First-principles data

compound  case  theory  remark  result
reaction Mo(HN(CH3)2)(N(CH3)2)(NH2)* → Mo(N(CH3)2)(NH2)* + HN(CH3)2* on Mo/N-terminated β-Mo2N(001)  -  optB88-vdW//rev-vdW-DF2  the same calculation in rev-vdW-DF2 missed its lab check; only an estimate, as no saddle converged  barrier height from the adsorbed reactant to the transition state 0.81 eV
F–H bond scission in adsorbed HF on Mo(110) with a F precoverage of 10.7 × 10^14 cm⁻²  A = 1.12 nm²  rev-vdW-DF2  this method missed its lab check on clean surfaces' barriers; an adsorbed state may be short-lived; the layer has a lower arrangement that the search missed; the layer rearranges into a higher form than its reference, and a lower one may exist  barrier height from the adsorbed reactant to the transition state 0.46 eV
SiF2N(CH3)2* → N(CH3)2* + SiF2* on Si-terminated C54-TiSi2(111)  -  RPBE//rev-vdW-DF2  -  barrier height from the adsorbed reactant to the transition state 0.71 eV
the reaction WOF* → WF* + O* on Si-terminated tetragonal WSi2(112)  -  RPBE//rev-vdW-DF2  -  barrier height from the adsorbed reactant to the transition state 1.12 eV
OH* + * → H* + O* on Si-terminated NbSi2(10-12), with * a surface site  -  RPBE//rev-vdW-DF2  -  barrier height from the adsorbed reactant to the transition state 0.97 eV
SiI3N(C(CH3)(NCH3))(CH3)_ad → Me-amd_ad + SiI3_ad at the Si-terminated (011) surface of MnP-structured RhSi (b < a < c)  Me-amd: N,N'-dimethylacetamidinate  optB88-vdW//rev-vdW-DF2  the same calculation in rev-vdW-DF2 missed its lab check; a lower, chelated state may have been missed; only an estimate, as no saddle converged; a reactant or product has no intact minimum; further bonds break past the saddle  barrier height from the adsorbed reactant to the transition state 0.48 eV
the reaction Ir(EtCp)(chd)* → Ir(cyclo[C(CHCH3)CHCHCHCH])(chd)* + H* on Ir(111)  chd: 1,3-cyclohexadiene  r2SCAN+rVV10//rev-vdW-DF2  the same calculation in rev-vdW-DF2 missed its lab check  barrier height from the adsorbed reactant to the transition state 0.62 eV; apparent activation energy relative to the gas-phase reactant -1.09 eV
reaction AlI* → Al* + I* on the Al/Co-terminated CoAl(110) surface  -  optB88-vdW//rev-vdW-DF2  the same calculation in rev-vdW-DF2 missed its lab check; an earlier saddle may be higher  barrier height from the adsorbed reactant to the transition state 0.44 eV; apparent activation energy relative to the gas-phase reactant -2.57 eV
surface dissociation step Hf(NH)Br* + * → HfNBr* + H* on Hf/N-terminated HfN(100)  -  r2SCAN+rVV10//rev-vdW-DF2  the same calculation in rev-vdW-DF2 missed its lab check; the program warned about an electronic state; the barrier may be too low, as DFT didn't follow the whole path  barrier height from the adsorbed reactant to the transition state 1.13 eV
the reaction Al(C2H5)(acac)* → Al(acac)* + C2H5* on Al/Ir-terminated IrAl(110)  acac: acetylacetonate  optB88-vdW//rev-vdW-DF2  the same calculation in rev-vdW-DF2 missed its lab check  barrier height from the adsorbed reactant to the transition state 0.84 eV
reaction tmm* → CH2C(CH)CH2* + H* on Si-terminated tetragonal MoSi2(112)  tmm: trimethylenemethane  RPBE//rev-vdW-DF2  -  barrier height from the adsorbed reactant to the transition state 1.44 eV
ring opening of adsorbed cyclo[CCHCHCHCH] to CHCHCHCHC* on Ru(10-15)  -  rev-vdW-DF2  this method missed its lab check  barrier height from the adsorbed reactant to the transition state 0.74 eV
the reaction CH3N(CH3)CCH* → N(CH3)2* + CHC* on Al/Ni-terminated NiAl(110)  -  optB88-vdW//rev-vdW-DF2  the same calculation in rev-vdW-DF2 missed its lab check  barrier height from the adsorbed reactant to the transition state 0.70 eV; apparent activation energy relative to the gas-phase reactant -1.71 eV
surface dissociation step CNH* + * → CN* + H* on Al/Rh-terminated RhAl(110)  -  optB88-vdW//rev-vdW-DF2  the same calculation in rev-vdW-DF2 missed its lab check  barrier height from the adsorbed reactant to the transition state 0.98 eV
CCO(ads) → CO(ads) + C(ads) on Pt(111)  -  optB88-vdW//rev-vdW-DF2  the same calculation in rev-vdW-DF2 missed its lab check  barrier height from the adsorbed reactant to the transition state 0.90 eV
H-transfer step from adsorbed CH3CH(C)NCHCNCCH2 to the Ni(111) surface, CH3CH(C)NCHCNCCH2* → CH3CH(C)NCHCNCCH* + H*  -  r2SCAN+rVV10//rev-vdW-DF2  the same calculation in rev-vdW-DF2 missed its lab check; close to its periodic image, so may depend on the cell's size  barrier height from the adsorbed reactant to the transition state 0.65 eV
cyclo[C(O)CCHCH2CCHCHCH2]* → cyclo[CCCH2CHCHCCH2CH]* + O* on Rh(211)  -  optB88-vdW//rev-vdW-DF2  the same calculation in rev-vdW-DF2 missed its lab check  barrier height from the adsorbed reactant to the transition state 0.80 eV
splitting of chemisorbed AlFI3 into adsorbed AlFI2 and an iodine adatom on Al-terminated Al3Ti(110)  -  r2SCAN+rVV10//rev-vdW-DF2  the same calculation in rev-vdW-DF2 missed its lab check  barrier height from the adsorbed reactant to the transition state 0.59 eV
Ta(NH)F4*-to-Ta(HF)NF3* step on an ε-TaN(10-11) slab terminated by N atoms  -  rev-vdW-DF2  this method missed its lab check  barrier height from the adsorbed reactant to the transition state 1.61 eV
reaction Ti(N(CH3)2)2(NH3)Cl* → Ti(N(CH3)2)2(NH2)Cl* + H* on N/Ti-terminated TiN(100)  -  RPBE//rev-vdW-DF2  -  barrier height from the adsorbed reactant to the transition state 0.92 eV
reaction Ru(EtCp)* → Ru(cyclo[C(CHCH3)CHCHCHCH])* + H* on Ru/Si-terminated CsCl-type RuSi(110)  -  optB88-vdW//rev-vdW-DF2  the same calculation in rev-vdW-DF2 missed its lab check  barrier height from the adsorbed reactant to the transition state 1.11 eV
splitting of chemisorbed SiHBr into adsorbed SiBr and a hydrogen adatom on Si-terminated TaSi2(10-12)  -  rev-vdW-DF2  this method missed its lab check; the surface itself rearranges  barrier height from the adsorbed reactant to the transition state 0.10 eV
the reaction COOH* → CO* + OH* on Al-terminated RuAl(100)  -  rev-vdW-DF2  this method missed its lab check  barrier height from the adsorbed reactant to the transition state 0.56 eV
splitting of chemisorbed H2O into adsorbed OH and a hydrogen adatom on Si-terminated NiSi2(111)  -  RPBE//rev-vdW-DF2  -  barrier height from the adsorbed reactant to the transition state 0.60 eV; apparent activation energy relative to the gas-phase reactant 0.65 eV